Computed values

| formula | space group | theory | calculated Eg [eV] |
|---|---|---|---|
| Na3Sc3TiS8 | R-3m | HSE | 2.0 |
| Sc4Se3S | Cmmm | HSE | 0.0 |